Calculated properties

amorphous HfO2 surface bearing 6.7 OH groups per nm², reaction [C5H7O2]* + HfCpCl3 → Cl* + [C5H7O2]Hf(C5H5)Cl2* (HfCpCl3 = trichloro(cyclopentadienyl)hafnium) at a full inhibitor layer of acetylacetone (enol) (bound by Hacac + OH* → C5H7O2* + H2O; 3.3 per nm²), less one molecule per cell,, 1.19 nm² cell, gas at 10 Pa; transition-state theory on ωB97M-V//r2SCAN+rVV10 (remark: not checked against measurements; a higher saddle may lie on the way; an unconfirmed saddle; one patch of a glass that a learned potential made; with estimated vibrations); lg(k/s⁻¹) for the reaction starting from the adsorbed state, 250 °C 3.9
clean Cu(100) surface, reaction Ru(tmm)(CO)3 → Ru(tmm)(CO)2* + CO* (Ru(tmm)(CO)3 = tricarbonyl(trimethylenemethane)ruthenium) at a full inhibitor layer of butanethiol (bound by BuSH → C4H9S* + ½ H2; 5.9 per nm²), less one molecule per cell,, 1.01 nm² cell, gas at 10 Pa; transition-state theory on optB88-vdW//r2SCAN+rVV10 (remark: not checked against measurements; a product has no bond to the surface, and might desorb; the product can fall back, so it assumes a further step that takes 1 s; the reference layer relaxed to a lower form; with estimated vibrations); log10 of the site-normalised net rate (s⁻¹) at 150 °C, parallel reactions not considered -26.4; log10 of the site-normalised net rate (s⁻¹) at 250 °C, parallel reactions not considered -23.9; log10 of the site-normalised net rate (s⁻¹) at 350 °C, parallel reactions not considered -22.1
clean W(110) surface, reaction [C6H13S]* + HfCp(NMe2)3 → NMe2* + [C6H13S]Hf(C5H5)(NMe2)2 (HfCp(NMe2)3 = (cyclopentadienyl)tris(dimethylamido)hafnium) at a full inhibitor layer of hexanethiol (bound by HexSH → C6H13S* + ½ H2; 6.1 per nm²), 1.48 nm² cell, gas at 10 Pa; transition-state theory on optB88-vdW//r2SCAN+rVV10 (remark: not checked against measurements; from a constrained structure, not a true saddle; with estimated vibrations); lg(k/s⁻¹) for the reaction starting from the adsorbed state, 250 °C -133.6
bare TiN(100), reaction Mo(CO)6 → Mo(CO)5* + CO* at a full inhibitor layer of aniline (bound by aniline → C6H6N* + ½ H2; 4.5 per nm²), 1.78 nm² cell, gas at 10 Pa; transition-state theory on rev-vdW-DF2//r2SCAN+rVV10 (remark: not checked against measurements; from a constrained structure, not a true saddle; the inhibitors move aside, over an unknown barrier; with estimated vibrations); Arrhenius activation energy of the reaction from the adsorbed state at 250 °C 4.44 eV; lg(k/s⁻¹) for the reaction starting from the adsorbed state, 250 °C -32.1; log10 of the reaction probability at 250 °C -47.3
amorphous SiO2 with 4.1 OH per nm² after the reaction O-H* + CoCp2 → O-Co(C5H5)* + CpH, H2 adsorbed, 1.45 nm² cell; rev-vdW-DF2//r2SCAN+rVV10 (remark: not checked against measurements; one patch of a glass that a learned potential made; the precursor's own reaction is doubtful; the slab has a lower form); energy of molecular adsorption, with negative values meaning bound -0.88 eV
amorphous Al2O3 with 7.2 OH per nm², reaction C7H5O2* + H* → PhCOOH at a full inhibitor layer of benzoic acid (bound by PhCOOH + OH* → C7H5O2* + H2O; 4.5 per nm²), 1.11 nm² cell; r2SCAN+rVV10 (remark: this method missed its lab check on layers' densities and losses; one patch of a glass that a learned potential made; the slab has a lower form); reaction energy to the adsorbed products 1.03 eV; reaction energy to the separated products 1.59 eV; product desorption energy 0.56 eV
clean Ru(10-10) surface, reaction Ru(EtCp)2 → C14H17Ru* + H* (by C-H scission; Ru(EtCp)2 = bis(ethylcyclopentadienyl)ruthenium) at a full inhibitor layer of aniline (bound by aniline → C6H6N* + ½ H2; 3.3 per nm²), less one molecule per cell,, 0.92 nm² cell; r2SCAN+rVV10 (remark: not checked against measurements; crowded by its periodic images; r2SCAN+rVV10's magnetism here may be an artefact); activation barrier from the adsorbed state 0.43 eV
amorphous MoO3 with 4.1 OH per nm² (a model of molybdenum's native oxide), reaction O-[C4H12NSi]* + Hf(NMe2)4 → O-Hf(NMe2)3* + [C4H12NSi]NMe2 (Hf(NMe2)4 = tetrakis(dimethylamido)hafnium) at a full inhibitor layer of bis(dimethylamino)dimethylsilane (bound by SiMe2(NMe2)2 + H* → SiC4H12N* + C2H7N; 2.0 per nm²), 1.46 nm² cell; optB88-vdW//r2SCAN+rVV10 (remark: not checked against measurements; one patch of a glass that a learned potential made); overall reaction energy, separated reactants to separated products -0.08 eV
OH- and H-passivated Si(100)-(2×1) with one of each on every dimer and the OH groups lined up on a single side of the row, tricarbonyl(trimethylenemethane)ruthenium adsorbed on a full inhibitor layer of (dimethylamino)trimethylsilane (bound by SiMe3(NMe2) + H* → SiC3H9* + C2H7N; 3.4 per nm²), 1.18 nm² cell; r2SCAN+rVV10 (remark: not checked against measurements); energy of molecular adsorption, with negative values meaning bound -0.40 eV
amorphous TiO2 with 4.1 OH per nm², carrying the product of O-H* + MoO2(acac)2 → O-MoO2(acac)* + Hacac, reaction MoO2(acac)* + H2 → MoHO2* + Hacac, 1.46 nm² cell; r2SCAN+rVV10 (remark: not checked against measurements; a higher saddle may lie on the way; one patch of a glass that a learned potential made; the precursor's own reaction is doubtful); activation barrier from the adsorbed state 1.62 eV; transition-state level, with the zero of energy at the separated reactants 1.49 eV
clean Mo(110) surface, reaction [C4H7O]* + MoF6 → F* + [C4H7O]MoF5* at a full inhibitor layer of butanal (bound by butanal → C4H7O* + ½ H2; 5.9 per nm²), less one molecule per cell,, 1.54 nm² cell; rev-vdW-DF2//r2SCAN+rVV10 (remark: not checked against measurements; from a constrained structure, not a true saddle); transition-state level, with the zero of energy at the separated reactants -0.36 eV
hydroxylated wurtzite ZnO(0001), with 5.6 bridging OH per nm², reaction O-[C3H9Si]* + Ru(EtCp)2 → O-Ru(EtCp)* + [C3H9Si]EtCp (Ru(EtCp)2 = bis(ethylcyclopentadienyl)ruthenium) at a full inhibitor layer of (dimethylamino)trimethylsilane (bound by SiMe3(NMe2) + H* → SiC3H9* + C2H7N; 2.8 per nm²), 1.44 nm² cell; r2SCAN+rVV10 (remark: not checked against measurements; from a constrained structure, not a true saddle; the polar slab has an unscreened field); transition-state level, with the zero of energy at the separated reactants 5.45 eV; activation barrier from the adsorbed state 5.96 eV
OH-terminated 4H-SiC(0001) (one OH per surface Si atom), reaction O-H* + Hf(MeCp)2Me(OMe) → O-Hf(MeCp)2(OMe)* + CH4 (Hf(MeCp)2Me(OMe) = methoxo(methyl)bis(methylcyclopentadienyl)hafnium), 0.98 nm² cell, gas at 10 Pa; transition-state theory on ωB97M-V//r2SCAN+rVV10 (remark: r2SCAN+rVV10 missed its lab check on sticking probabilities; on the hexagonally stacked one of this polytype's two terraces; the saddle may be that of another motion); Arrhenius activation energy of the reaction from the adsorbed state at 250 °C 1.35 eV; lg(k/s⁻¹) for the reaction starting from the adsorbed state, 250 °C -2.6; log10 of the back-reaction rate constant in s⁻¹ at 250 °C -6.3; log10 of the reaction probability at 250 °C -13.4
a-Si3N4 with 4.3 NH2/nm² and 4.3 NH/nm², reaction [C6H5O]* + HfCl4 → Cl* + [C6H5O]HfCl3 at a full inhibitor layer of phenol (bound by phenol → C6H5O* + H*; 1.7 per nm²), 1.16 nm² cell; HSE06-D3(BJ)//r2SCAN+rVV10 (remark: not checked against measurements; its edge-sharing tetrahedra may be unusually reactive; one patch of a glass that a learned potential made; the slab has a lower form); transition-state level, with the zero of energy at the separated reactants -0.12 eV; activation barrier from the adsorbed state 2.11 eV; energy of the adsorbed products relative to the separated reactants -0.92 eV; overall reaction energy, separated reactants to separated products 0.43 eV
clean Rh(111) surface, reaction MoF6 → MoF5* + F*, 0.99 nm² cell; optB88-vdW//r2SCAN+rVV10 (remark: r2SCAN+rVV10 missed its lab check on barriers; its electronic state is in doubt; r2SCAN+rVV10's magnetism here may be an artefact); activation barrier from the adsorbed state 0.48 eV; transition-state level, with the zero of energy at the separated reactants -0.60 eV
hydroxylated hexagonal La2O3(0001), with 10.0 OH per nm², reaction Ru(tmm)(CO)3 → Ru(tmm)(CO)2* + CO (Ru(tmm)(CO)3 = tricarbonyl(trimethylenemethane)ruthenium) at a full inhibitor layer of butanethiol (bound by BuSH + OH* → C4H9S* + H2O; 5.8 per nm²), less one molecule per cell,, 1.20 nm² cell; ωB97M-V//r2SCAN+rVV10 (remark: not checked against measurements; from a constrained structure, not a true saddle; the slab has a lower form; the surface has many forms, and lower ones may exist); transition-state level, with the zero of energy at the separated reactants 3.31 eV; activation barrier from the adsorbed state 4.00 eV; increase in TS energy caused by the inhibitor, relative to the uninhibited surface, each at its best site 2.51 eV
wurtzite CoO(0001) with 5.7 bridging OH per nm² (a model of cobalt's native oxide), reaction SiMe2(NMe2)2 → SiMe2(NMe2)* + NMe2* (SiMe2(NMe2)2 = bis(dimethylamino)dimethylsilane), 1.40 nm² cell; HSE06-D3(BJ)//r2SCAN+rVV10 (remark: r2SCAN+rVV10 missed its lab check on barriers; includes a rearrangement of the surface); activation barrier from the adsorbed state 0.82 eV